Relaxed structures from a DFT study of these cases:
- an O vacancy with added 2 H near the interface of amorphous HfO2 on amorphous SiO2
- an O vacancy near the interface of amorphous HfO2 on amorphous SiO2

They can include metastable forms and reference structures, such as a clean host or a free molecule. Learned potentials proposed many of the starting structures, and made any amorphous part.

A periodic cell (H2Hf40O149Si35, charge +1, net moment 1 μB), relaxed in r2SCAN:
226
Lattice="11 0 0 0 11 0 0 0 24.3671" pbc="T T T"
O 6.94 3.676 0.089
Hf 8.013 7.343 0.143
Si 7.92 2.373 0.179
Hf 3.264 10.796 0.178
O 0.694 8.752 0.507
O 1.154 3.249 0.558
Hf 4.317 7.664 0.844
O 6.976 1.254 0.952
O 9.259 2.81 1.035
Hf 10.597 4.633 1.146
O 1.613 0.275 1.245
O 6.239 8.027 1.237
Hf 10.787 10.412 1.349
O 9.011 8.713 1.402
O 8.721 5.824 1.468
Hf 7.243 10.077 1.482
O 3.973 0.908 1.827
O 3.35 9.269 1.887
O 8.993 0.156 1.99
Hf 2.213 2.111 2.038
O 0.673 5.899 2.269
O 3.501 6.741 2.445
O 4.202 3.408 2.481
Hf 5.662 1.972 2.655
O 0.176 1.448 2.886
O 5.818 10.792 2.914
O 7.384 3.036 2.972
O 0.225 9.155 2.971
Hf 9.249 1.907 3.078
O 9.852 4.138 3.213
Hf 7.937 4.988 3.199
Hf 1.694 7.679 3.178
O 7.569 9.178 3.33
O 1.554 3.489 3.38
Hf 9.366 8.316 3.41
Hf 3.733 10.473 3.473
Hf 4.08 5.12 3.614
O 6.038 5.546 3.622
O 2.562 1.03 3.892
Hf 0.447 5.026 4.303
O 8.41 6.69 4.319
O 8.204 0.636 4.378
O 10.994 7.143 4.405
O 2.265 6.007 4.549
O 2.778 8.778 4.485
O 5.413 1.685 4.61
Hf 6.69 10.161 4.844
Hf 1.167 2.031 4.966
O 10.042 2.358 5.158
O 4.697 10.206 5.206
O 3.976 3.91 5.272
O 9.355 9.132 5.325
O 7.694 4.451 5.446
O 4.548 6.326 5.545
O 6.212 8.216 5.453
O 0.331 0.209 5.634
Hf 6.63 6.261 5.708
O 1.371 3.914 5.788
O 10.247 5.318 6.016
Hf 9.26 0.361 6.067
Hf 4.193 8.392 6.099
Hf 9.942 7.35 6.202
Hf 4.524 2.229 6.304
Hf 9.149 3.642 6.542
Hf 2.877 5.205 6.515
O 2.497 1.637 6.585
O 7.386 10.645 6.705
O 8.177 6.837 7.051
O 0.516 8.189 7.141
O 8.45 1.859 7.16
Hf 0.92 10.214 7.2
O 2.824 9.667 7.388
O 4.967 0.577 7.5
O 3.338 7.033 7.497
O 6.003 2.89 7.571
O 9.945 10.453 7.835
O 0.129 3.07 7.936
O 3.522 3.745 7.885
O 1.309 5.673 7.858
O 5.183 8.84 7.852
O 6.011 5.802 7.987
Hf 6.856 0.975 8.191
Hf 1.957 2.297 8.476
O 8.975 4.274 8.496
Hf 1.782 7.566 8.71
O 1.081 0.481 8.759
Hf 7.933 6.074 8.936
Hf 4.096 10.378 8.925
Hf 0.024 4.733 9.056
Hf 5.264 4.056 9.181
O 9.929 6.58 9.247
Hf 5.047 7.441 9.256
O 3.497 1.359 9.467
O 8.534 1.093 9.637
O 6.166 10.508 9.607
O 3.312 8.508 9.676
O 0.558 9.011 9.719
O 4.1 5.767 9.838
O 7.073 7.661 9.759
Hf 10.287 10.888 9.81
O 6.173 2.234 10.045
O 1.52 3.664 10.092
O 7.04 4.622 10.138
O 1.254 6.34 10.353
Hf 8.157 2.882 10.516
O 9.233 9.31 10.762
Hf 10.549 7.663 10.911
O 10.87 1.331 11.039
O 4.142 3.648 10.97
O 9.983 4.069 11.022
Hf 7.186 9.398 10.97
O 5.227 8.397 11.228
O 3.95 10.657 11.235
Hf 4.506 1.693 11.278
Hf 2.804 5.237 11.317
H 9.676 4.853 11.544
O 9.003 6.51 11.802
Hf 0.669 2.904 11.947
Si 4.244 9.344 12.136
O 7.446 10.899 12.191
O 8.047 2.44 12.387
O 2.733 2.009 12.556
O 0.481 7.342 12.629
O 5.616 1.655 12.895
O 7.287 8.149 12.871
O 2.959 8.734 12.908
O 3.405 6 13.041
Si 7.165 1.229 13.057
H 3.121 2.701 13.125
Si 8.39 6.965 13.219
O 5.263 9.749 13.365
O 0.457 4.124 13.451
O 1.544 10.702 13.675
Si 1.463 1.286 13.916
O 7.673 5.783 14.05
Si 6.219 8.655 14.06
Si 0.056 7.376 14.182
O 9.467 7.735 14.154
Si 2.196 9.337 14.223
Si 4.258 6.136 14.41
O 5.389 7.318 14.368
O 7.562 0.943 14.598
O 4.85 4.633 14.62
Si 10.919 4.469 14.922
O 1.004 8.476 14.864
O 9.358 4.041 14.967
O 2.513 1.687 15.091
O 0.196 6.048 15.077
O 7.143 9.348 15.179
Si 8.085 4.926 15.379
O 3.239 9.576 15.423
Si 7.71 10.798 15.716
O 3.522 6.5 15.831
O 6.933 3.943 15.922
Si 5.326 3.874 15.982
O 4.813 2.352 16.078
O 0.597 3.745 16.172
O 9.246 10.797 16.247
Si 3.347 1.81 16.472
O 8.516 5.968 16.54
O 6.819 0.122 17.019
O 0.354 1.222 16.979
Si 3.412 9.851 17.001
O 3.389 0.424 17.253
O 4.638 4.612 17.251
Si 4.207 6.173 17.287
Si 0.918 2.722 17.368
Si 9.998 0.486 17.513
O 2.52 2.756 17.485
O 5.633 6.904 17.528
O 4.877 9.397 17.455
O 2.369 9.071 17.941
Si 8.875 5.747 18.099
Si 6.168 10.112 18.086
O 9.126 1.639 18.268
O 8.885 4.178 18.417
O 10.244 6.497 18.488
O 3.192 6.602 18.458
O 7.105 8.849 18.489
O 10.29 10.377 18.647
O 0.244 3.128 18.777
Si 6.526 7.359 18.797
O 7.745 6.368 19.034
Si 9.659 2.947 19.079
Si 2.567 7.96 19.108
O 5.849 10.98 19.403
O 1.159 7.649 19.749
Si 10.646 7.18 19.898
O 5.739 7.248 20.187
Si 9.768 10.091 20.158
O 3.512 8.511 20.324
O 9.781 8.488 20.323
O 8.276 10.643 20.432
Si 6.842 0.353 20.616
O 6.995 1.95 20.74
O 9.429 2.837 20.674
O 10.492 6.089 21.095
Si 4.552 7.611 21.194
O 10.747 10.877 21.189
Si 8.103 2.763 21.596
O 3.757 6.297 21.694
O 7.568 4.239 21.955
O 6.136 10.844 21.973
O 5.273 8.398 22.439
Si 0.319 0.355 22.615
O 0.887 1.891 22.558
Si 10.638 6.558 22.644
O 0.979 7.527 22.593
O 5.048 4.253 22.726
O 2.458 4.145 22.768
Si 3.728 5.18 22.882
O 1.632 10.32 22.912
O 8.351 1.991 23.017
O 9.366 7.398 23.118
Si 6.06 9.681 23.056
Si 6.554 4.616 23.17
Si 1.879 2.806 23.474
Si 1.506 8.722 23.509
O 6.72 6.139 23.599
O 10.779 5.335 23.702
O 3.097 8.692 23.841
O 7.473 9.342 23.771
O 10.364 0.089 23.861
O 3.037 1.803 24.029
O 3.798 5.99 24.27
O 5.23 10.228 24.359

A periodic cell (H2Hf40O149Si35), relaxed in r2SCAN:
226
Lattice="11 0 0 0 11 0 0 0 24.3671" pbc="T T T"
O 6.965 3.686 0.02
O 5.271 10.257 0.01
Si 7.95 2.387 0.132
Hf 8.036 7.352 0.158
Hf 3.3 10.819 0.159
O 1.196 3.255 0.548
O 0.725 8.792 0.539
Hf 4.336 7.681 0.845
O 6.998 1.274 0.898
O 9.276 2.821 1.007
Hf 10.607 4.621 1.143
O 1.656 0.299 1.206
O 6.259 8.029 1.223
O 9.027 8.723 1.403
Hf 10.818 10.469 1.398
O 8.74 5.83 1.47
Hf 7.263 10.092 1.478
O 3.996 0.927 1.812
O 3.397 9.294 1.868
O 8.982 0.169 1.982
Hf 2.236 2.116 2.037
O 0.693 5.879 2.256
O 3.51 6.756 2.436
O 4.194 3.419 2.471
Hf 5.673 1.985 2.631
O 0.157 1.367 2.82
O 7.396 3.039 2.944
O 5.844 10.809 2.898
O 0.237 9.167 2.985
Hf 9.252 1.905 3.079
O 9.863 4.124 3.199
Hf 7.952 4.989 3.214
Hf 1.696 7.673 3.181
O 7.581 9.179 3.325
O 1.514 3.44 3.374
Hf 9.376 8.313 3.406
Hf 3.758 10.48 3.464
Hf 4.099 5.136 3.619
O 6.055 5.555 3.603
O 2.547 1.008 3.859
Hf 0.463 5.005 4.297
O 8.429 6.691 4.317
O 8.222 0.63 4.376
O 0.004 7.126 4.385
O 2.276 5.992 4.531
O 2.799 8.78 4.457
O 5.415 1.695 4.573
Hf 6.702 10.158 4.847
Hf 1.187 1.996 4.988
O 10.069 2.325 5.123
O 4.712 10.216 5.199
O 3.995 3.908 5.25
O 9.381 9.12 5.313
O 7.723 4.448 5.416
O 6.216 8.21 5.436
O 4.563 6.319 5.535
O 0.366 0.178 5.702
Hf 6.636 6.257 5.717
O 1.397 3.899 5.767
O 10.264 5.299 6.002
Hf 9.279 0.313 6.061
Hf 4.199 8.395 6.093
Hf 9.955 7.323 6.195
Hf 4.564 2.236 6.297
O 2.545 1.627 6.536
Hf 9.171 3.607 6.533
Hf 2.879 5.18 6.527
O 7.395 10.641 6.689
O 8.179 6.853 7.037
O 0.558 8.101 7.13
O 8.497 1.818 7.159
Hf 0.929 10.127 7.255
O 3.255 7.061 7.403
O 2.867 9.758 7.359
O 5.023 0.587 7.504
O 6.051 2.907 7.53
O 0.109 3.035 7.848
O 3.562 3.686 7.843
O 9.899 10.326 7.815
O 1.361 5.55 7.92
O 5.184 8.782 7.853
O 6.012 5.79 7.952
Hf 6.883 1.011 8.22
Hf 1.969 2.251 8.431
O 8.906 4.246 8.446
O 0.975 0.495 8.758
Hf 1.784 7.433 8.753
Hf 7.919 6.06 8.912
Hf 4.161 10.36 8.915
Hf 10.972 4.598 9.094
Hf 5.245 4.032 9.182
O 9.932 6.491 9.2
Hf 5.018 7.386 9.279
O 3.481 1.317 9.445
O 3.302 8.483 9.64
O 0.53 8.937 9.638
O 6.259 10.457 9.566
O 8.651 1.142 9.683
O 4 5.736 9.73
O 7.051 7.62 9.777
Hf 10.207 10.782 9.754
O 6.173 2.222 9.982
O 1.552 3.506 10.034
O 7.008 4.655 10.149
O 1.234 6.264 10.407
Hf 8.155 2.953 10.532
O 9.184 9.243 10.683
O 10.063 3.639 10.765
Hf 10.511 7.589 10.86
O 4.168 3.688 11.004
Hf 7.156 9.356 10.985
O 4.066 10.602 11.164
O 5.204 8.315 11.265
O 0.071 0.792 11.376
Hf 4.332 1.709 11.358
Hf 2.775 5.185 11.454
O 8.998 6.559 11.823
Hf 0.673 2.907 11.869
H 0.478 0.202 12.036
Si 4.254 9.332 12.139
O 7.511 10.894 12.169
O 2.587 1.734 12.331
O 8.079 2.469 12.446
O 0.491 7.552 12.555
O 5.62 1.618 12.836
O 7.315 8.144 12.937
O 2.932 8.866 12.934
Si 7.165 1.216 13.023
O 3.366 6.076 13.127
H 9.503 3.395 13.259
O 10.409 3.783 13.35
Si 8.427 6.963 13.256
O 5.295 9.739 13.353
Si 1.746 1.455 13.789
O 1.429 10.806 13.775
O 7.737 5.775 14.123
Si 0.119 7.358 14.096
Si 6.227 8.655 14.09
O 9.527 7.666 14.223
Si 2.137 9.437 14.251
O 5.397 7.33 14.43
Si 4.215 6.195 14.491
O 7.533 0.945 14.584
O 4.803 4.7 14.743
O 0.325 5.859 14.688
Si 10.758 4.371 14.872
O 1.049 8.411 14.874
O 2.832 1.618 14.994
O 7.129 9.358 15.218
O 9.298 4.174 15.503
O 3.182 9.658 15.462
Si 8.014 5.132 15.592
Si 7.679 10.821 15.72
O 0.714 3.584 15.864
O 3.503 6.621 15.91
Si 5.268 3.995 16.131
O 4.924 2.437 16.244
O 6.856 4.195 16.163
O 9.213 10.809 16.25
Si 3.447 1.834 16.455
O 8.411 6.267 16.672
O 0.36 1.194 16.949
O 6.779 0.155 17.017
Si 3.402 9.921 17.03
Si 0.921 2.711 17.213
O 3.487 0.485 17.306
O 2.509 2.763 17.392
O 4.485 4.694 17.367
Si 4.168 6.277 17.368
Si 9.977 0.521 17.49
O 4.853 9.393 17.475
O 5.647 6.907 17.597
O 2.344 9.213 18.015
Si 6.135 10.151 18.091
O 9.108 1.73 18.162
Si 8.845 5.893 18.19
O 8.821 4.307 18.423
O 0.194 3.267 18.548
O 10.257 6.582 18.533
O 3.175 6.757 18.535
O 7.09 8.907 18.51
O 10.253 10.456 18.669
Si 6.518 7.425 18.856
Si 9.636 3.042 18.966
O 7.76 6.486 19.195
Si 2.546 8.108 19.183
O 5.822 0.025 19.41
O 1.136 7.789 19.811
Si 10.642 7.266 19.948
O 5.683 7.341 20.213
Si 9.746 10.157 20.181
O 3.48 8.632 20.418
O 9.747 8.556 20.357
O 8.255 10.706 20.438
Si 6.817 0.402 20.62
O 9.447 2.87 20.569
O 6.994 1.997 20.731
O 10.508 6.144 21.112
Si 4.518 7.686 21.244
O 10.729 10.928 21.213
Si 8.148 2.8 21.54
O 3.727 6.358 21.709
O 7.617 4.279 21.901
O 6.127 10.876 21.979
O 5.285 8.427 22.484
Si 0.327 0.381 22.639
O 0.906 1.914 22.558
O 1.006 7.533 22.635
O 5.085 4.311 22.652
Si 10.661 6.577 22.673
O 2.492 4.163 22.758
Si 3.752 5.21 22.869
O 1.633 10.333 22.904
O 8.414 2.032 22.963
Si 6.595 4.647 23.114
O 9.402 7.429 23.145
Si 6.09 9.713 23.07
Si 1.918 2.819 23.464
Si 1.519 8.749 23.533
O 6.767 6.162 23.56
O 10.786 5.327 23.695
O 3.117 8.716 23.835
O 7.505 9.365 23.763
O 10.385 0.122 23.894
O 3.089 1.812 23.974
O 3.844 5.995 24.269

A periodic cell (H2Hf40O149Si35), relaxed in r2SCAN:
226
Lattice="11 0 0 0 11 0 0 0 24.3671" pbc="T T T"
O 6.959 3.678 0.031
O 5.262 10.252 0.008
Si 7.945 2.38 0.139
Hf 8.028 7.345 0.159
Hf 3.293 10.814 0.167
O 0.723 8.791 0.544
O 1.186 3.255 0.551
Hf 4.328 7.677 0.847
O 6.995 1.266 0.908
O 9.271 2.815 1.015
O 1.652 0.3 1.22
Hf 10.602 4.619 1.152
O 6.251 8.024 1.224
O 9.022 8.716 1.404
Hf 10.817 10.465 1.403
O 8.73 5.826 1.477
Hf 7.259 10.085 1.48
O 3.997 0.923 1.814
O 3.392 9.293 1.875
O 8.982 0.162 1.989
Hf 2.242 2.124 2.036
O 0.68 5.887 2.265
O 3.503 6.754 2.441
O 4.188 3.415 2.467
Hf 5.669 1.981 2.635
O 0.153 1.378 2.838
O 5.843 10.803 2.903
O 7.391 3.035 2.954
O 0.229 9.162 2.99
Hf 9.243 1.902 3.083
O 9.857 4.123 3.206
Hf 7.946 4.987 3.222
Hf 1.693 7.673 3.188
O 7.572 9.164 3.322
O 1.514 3.454 3.369
Hf 9.37 8.303 3.406
Hf 3.758 10.482 3.468
Hf 4.089 5.131 3.622
O 6.047 5.542 3.617
O 2.55 1.017 3.861
Hf 0.452 5.01 4.305
O 8.428 6.683 4.323
O 8.211 0.623 4.377
O 0.001 7.129 4.4
O 2.267 5.995 4.536
O 2.791 8.785 4.466
O 5.395 1.692 4.572
Hf 6.703 10.139 4.849
Hf 1.176 2.002 4.975
O 10.05 2.334 5.134
O 3.976 3.902 5.247
O 4.715 10.209 5.2
O 9.361 9.117 5.314
O 7.724 4.442 5.434
O 6.214 8.196 5.447
O 4.551 6.314 5.537
O 0.343 0.183 5.659
Hf 6.626 6.24 5.735
O 1.382 3.899 5.768
O 10.252 5.302 6.021
Hf 9.262 0.316 6.066
Hf 4.196 8.392 6.097
Hf 9.95 7.331 6.203
Hf 4.536 2.228 6.295
O 2.515 1.616 6.539
Hf 9.177 3.602 6.544
Hf 2.871 5.183 6.53
O 7.388 10.63 6.696
O 8.181 6.846 7.046
O 0.548 8.132 7.133
O 8.469 1.822 7.156
Hf 0.939 10.159 7.211
O 3.266 7.061 7.421
O 2.865 9.745 7.359
O 5 0.579 7.509
O 6.026 2.896 7.521
O 3.546 3.68 7.833
O 9.919 10.336 7.804
O 0.09 3.043 7.853
O 1.341 5.578 7.896
O 6.017 5.789 7.932
O 5.178 8.796 7.857
Hf 6.858 1 8.219
Hf 1.953 2.256 8.452
O 8.865 4.189 8.512
O 0.994 0.48 8.742
Hf 1.765 7.456 8.742
Hf 7.913 6.081 8.924
Hf 4.142 10.361 8.925
Hf 0.001 4.605 9.11
Hf 5.235 4.027 9.173
O 9.925 6.481 9.209
Hf 4.996 7.386 9.265
O 3.485 1.334 9.463
O 3.288 8.486 9.645
O 6.239 10.465 9.586
O 8.659 1.147 9.656
O 4.002 5.724 9.703
O 0.519 8.934 9.68
O 7.035 7.639 9.755
Hf 10.228 10.764 9.757
O 6.212 2.24 9.971
O 1.569 3.553 10.001
O 6.986 4.682 10.147
Hf 8.218 3.015 10.352
O 1.228 6.274 10.387
O 9.18 9.235 10.691
O 10.073 3.64 10.771
Hf 10.518 7.562 10.894
O 4.179 3.688 10.995
Hf 7.153 9.342 10.981
O 4.03 10.608 11.181
O 0.085 0.853 11.305
O 5.194 8.318 11.251
Hf 4.303 1.721 11.371
Hf 2.771 5.19 11.434
O 8.955 6.563 11.794
H 0.455 0.286 12.003
Hf 0.685 2.99 11.989
Si 4.244 9.324 12.134
O 7.551 10.908 12.151
O 2.61 1.794 12.405
O 8.11 2.479 12.461
O 0.489 7.421 12.594
O 5.654 1.647 12.814
O 7.294 8.138 12.924
O 2.943 8.821 12.942
Si 7.152 1.168 13.039
H 8.826 2.852 13.019
O 3.359 6.052 13.127
Si 8.41 6.952 13.243
O 10.619 3.919 13.342
O 5.303 9.747 13.333
O 1.45 10.771 13.73
Si 1.717 1.413 13.821
O 7.729 5.766 14.115
Si 0.093 7.335 14.146
Si 6.216 8.649 14.083
O 9.501 7.693 14.187
Si 2.14 9.41 14.246
O 5.377 7.333 14.421
Si 4.207 6.181 14.487
O 7.549 0.94 14.587
O 4.804 4.691 14.738
Si 10.769 4.375 14.867
O 0.26 5.918 14.894
O 1.022 8.431 14.869
O 2.792 1.575 15.036
O 7.126 9.358 15.204
O 9.281 4.094 15.443
O 3.179 9.646 15.46
Si 8.031 5.082 15.568
Si 7.686 10.805 15.729
O 0.707 3.601 15.909
O 3.5 6.606 15.91
Si 5.266 3.978 16.123
O 6.855 4.167 16.148
O 4.907 2.421 16.23
O 9.216 10.798 16.258
Si 3.436 1.815 16.479
O 8.44 6.216 16.648
O 6.775 0.143 17.014
O 0.361 1.188 16.96
Si 3.402 9.902 17.03
Si 0.92 2.711 17.232
O 3.498 0.463 17.326
O 2.51 2.743 17.424
O 4.488 4.675 17.363
Si 4.166 6.257 17.365
Si 9.983 0.511 17.5
O 4.856 9.372 17.465
O 5.644 6.89 17.593
O 2.345 9.187 18.01
Si 6.132 10.133 18.089
O 9.107 1.708 18.181
Si 8.857 5.866 18.173
O 8.831 4.283 18.424
O 10.261 6.564 18.534
O 3.177 6.733 18.537
O 7.093 8.891 18.501
O 0.201 3.236 18.586
O 10.256 10.438 18.672
Si 6.522 7.407 18.847
Si 9.639 3.022 18.982
O 7.765 6.465 19.17
Si 2.547 8.085 19.18
O 5.822 0.006 19.407
O 1.138 7.772 19.816
Si 10.643 7.249 19.947
O 5.698 7.328 20.213
Si 9.745 10.14 20.183
O 9.749 8.539 20.36
O 3.488 8.614 20.41
O 8.253 10.688 20.44
Si 6.816 0.385 20.618
O 9.441 2.857 20.584
O 6.989 1.98 20.733
O 10.508 6.132 21.117
Si 4.526 7.671 21.238
O 10.723 10.915 21.219
Si 8.137 2.787 21.547
O 3.734 6.344 21.706
O 7.604 4.264 21.908
O 6.122 10.863 21.976
O 5.282 8.415 22.485
Si 0.321 0.376 22.642
O 0.9 1.908 22.562
O 1 7.529 22.641
O 5.075 4.296 22.668
Si 10.655 6.571 22.676
O 2.482 4.16 22.76
Si 3.746 5.203 22.873
O 1.629 10.331 22.911
O 8.403 2.021 22.971
Si 6.586 4.635 23.123
O 9.393 7.423 23.145
Si 6.082 9.703 23.07
Si 1.908 2.817 23.467
Si 1.514 8.746 23.537
O 6.76 6.151 23.566
O 10.78 5.327 23.705
O 3.112 8.713 23.84
O 7.498 9.358 23.767
O 10.382 0.118 23.9
O 3.077 1.813 23.991
O 3.832 5.993 24.27

A periodic cell (H2Hf40O149Si35), relaxed in r2SCAN:
226
Lattice="11 0 0 0 11 0 0 0 24.3671" pbc="T T T"
O 6.972 3.683 0.021
O 5.274 10.251 0.021
Si 7.957 2.384 0.136
Hf 8.038 7.351 0.165
Hf 3.305 10.812 0.177
O 1.198 3.256 0.562
O 0.739 8.786 0.563
O 7.005 1.271 0.904
Hf 4.339 7.674 0.858
O 9.278 2.819 1.02
O 1.665 0.29 1.234
Hf 10.608 4.617 1.155
O 6.262 8.024 1.235
O 9.028 8.717 1.419
Hf 10.823 10.466 1.418
O 8.736 5.822 1.475
Hf 7.265 10.09 1.487
O 4.001 0.924 1.828
O 3.408 9.292 1.88
O 8.985 0.164 1.996
Hf 2.24 2.116 2.049
O 0.684 5.881 2.275
O 3.501 6.752 2.444
O 4.191 3.413 2.482
Hf 5.674 1.98 2.649
O 0.158 1.37 2.831
O 5.849 10.812 2.912
O 7.395 3.036 2.953
O 0.232 9.161 3.006
Hf 9.251 1.902 3.09
O 9.857 4.124 3.214
Hf 7.947 4.987 3.213
Hf 1.69 7.668 3.194
O 7.579 9.175 3.337
O 1.516 3.446 3.386
Hf 9.372 8.308 3.422
Hf 3.757 10.478 3.476
Hf 4.088 5.131 3.623
O 6.045 5.547 3.613
O 2.556 1.017 3.878
Hf 0.452 5.003 4.314
O 8.418 6.684 4.319
O 8.222 0.629 4.387
O 10.995 7.122 4.409
O 2.265 5.994 4.541
O 2.797 8.777 4.468
O 5.412 1.702 4.594
Hf 6.707 10.157 4.856
Hf 1.195 2.003 5.004
O 10.071 2.335 5.138
O 4.717 10.211 5.204
O 3.993 3.915 5.263
O 9.377 9.115 5.336
O 7.712 4.441 5.427
O 6.216 8.208 5.449
O 4.546 6.331 5.533
O 0.372 0.18 5.682
Hf 6.622 6.254 5.713
O 1.389 3.906 5.783
O 10.251 5.297 6.03
Hf 9.293 0.312 6.074
Hf 4.197 8.397 6.106
Hf 9.954 7.322 6.221
Hf 4.555 2.245 6.318
Hf 9.16 3.605 6.535
Hf 2.877 5.197 6.531
O 2.542 1.65 6.564
O 7.405 10.623 6.706
O 8.162 6.844 7.035
O 8.467 1.824 7.132
O 0.559 8.11 7.137
Hf 0.925 10.137 7.248
O 2.872 9.736 7.347
O 5.024 0.579 7.494
O 3.294 7.053 7.457
O 6.036 2.902 7.576
O 9.938 10.411 7.833
O 0.096 3.037 7.881
O 3.548 3.712 7.856
O 1.346 5.587 7.892
O 5.189 8.796 7.867
O 5.993 5.792 7.952
Hf 6.893 0.978 8.206
Hf 1.955 2.271 8.475
O 8.857 4.205 8.489
O 1.069 0.47 8.75
Hf 1.775 7.454 8.765
Hf 7.9 6.083 8.91
Hf 4.151 10.361 8.895
Hf 10.988 4.641 9.093
Hf 5.213 4.054 9.186
O 9.911 6.519 9.165
Hf 4.994 7.388 9.288
O 3.518 1.347 9.45
O 8.623 1.198 9.647
O 6.27 10.469 9.572
O 3.296 8.499 9.658
O 0.539 8.951 9.65
O 4.006 5.725 9.777
O 7.042 7.642 9.761
Hf 10.288 10.866 9.835
O 6.16 2.229 10.034
O 1.54 3.585 10.044
O 6.971 4.675 10.144
Hf 8.214 3.036 10.377
O 1.2 6.256 10.386
O 9.197 9.29 10.704
O 10.013 3.787 10.772
Hf 10.49 7.615 10.856
O 4.136 3.649 11.038
Hf 7.177 9.357 10.979
O 4.111 10.611 11.145
O 0.096 1.013 11.192
Hf 4.51 1.718 11.289
O 5.208 8.311 11.27
Hf 2.71 5.122 11.459
H 2.181 0.646 11.714
O 8.959 6.592 11.796
Hf 0.527 2.859 11.903
Si 4.263 9.338 12.133
O 7.52 10.937 12.143
O 2.564 1.384 12.225
O 8.134 2.491 12.465
O 0.487 7.516 12.531
O 5.681 1.688 12.874
O 7.318 8.172 12.941
O 2.922 8.911 12.916
H 8.911 2.895 12.986
Si 7.189 1.197 13.063
O 3.32 6.067 13.107
O 10.324 3.589 13.339
Si 8.423 6.974 13.252
O 5.303 9.763 13.343
Si 1.625 1.342 13.833
O 1.343 10.717 13.934
O 7.721 5.798 14.122
Si 0.118 7.271 14.071
Si 6.21 8.655 14.084
O 9.54 7.667 14.202
Si 2.129 9.36 14.286
O 5.358 7.337 14.381
Si 4.182 6.191 14.463
O 7.591 0.925 14.601
O 0.248 5.754 14.601
O 4.781 4.703 14.712
Si 10.673 4.247 14.761
O 2.842 1.598 14.897
O 1.102 8.259 14.873
O 7.104 9.348 15.229
O 9.248 4.143 15.509
O 3.205 9.569 15.474
Si 8.005 5.134 15.587
Si 7.682 10.791 15.748
O 0.644 3.501 15.795
O 3.492 6.619 15.892
Si 5.241 4.003 16.105
O 4.904 2.441 16.185
O 6.821 4.225 16.159
O 9.205 10.756 16.293
Si 3.429 1.827 16.375
O 8.41 6.265 16.671
O 6.758 0.15 17.019
O 0.359 1.15 16.953
Si 3.393 9.907 17.032
O 3.473 0.481 17.232
Si 0.893 2.69 17.162
O 2.486 2.755 17.305
O 4.453 4.69 17.346
Si 4.152 6.277 17.35
Si 9.982 0.49 17.513
O 4.833 9.396 17.527
O 5.634 6.904 17.58
O 2.324 9.232 18.03
Si 6.128 10.15 18.111
O 9.111 1.705 18.173
Si 8.836 5.878 18.186
O 8.81 4.292 18.427
O 0.191 3.254 18.511
O 10.243 6.566 18.55
O 3.166 6.769 18.518
O 7.086 8.901 18.509
O 10.263 10.437 18.7
Si 6.506 7.416 18.842
Si 9.641 3.032 18.955
O 7.742 6.471 19.186
Si 2.534 8.111 19.183
O 5.834 0.029 19.429
O 1.129 7.775 19.815
Si 10.636 7.251 19.96
O 5.667 7.337 20.199
Si 9.75 10.14 20.208
O 9.744 8.539 20.383
O 3.467 8.628 20.424
O 8.26 10.693 20.463
Si 6.83 0.405 20.638
O 9.468 2.867 20.565
O 7.015 1.998 20.74
O 10.514 6.133 21.13
Si 4.514 7.686 21.24
O 10.733 10.911 21.24
Si 8.173 2.803 21.543
O 3.731 6.359 21.721
O 7.637 4.279 21.905
O 6.135 10.892 22
O 5.291 8.435 22.473
O 0.912 1.909 22.575
O 5.097 4.31 22.648
Si 0.333 0.376 22.66
Si 10.668 6.573 22.686
O 1.012 7.531 22.652
O 2.503 4.159 22.773
Si 3.764 5.207 22.877
O 1.641 10.33 22.93
O 8.435 2.036 22.969
Si 6.607 4.645 23.113
Si 6.092 9.713 23.076
O 9.411 7.428 23.161
Si 1.923 2.818 23.479
O 6.775 6.16 23.561
Si 1.526 8.743 23.553
O 10.793 5.326 23.711
O 3.126 8.707 23.848
O 7.506 9.361 23.773
O 10.393 0.119 23.917
O 3.088 1.81 24.001
O 3.86 5.986 24.28
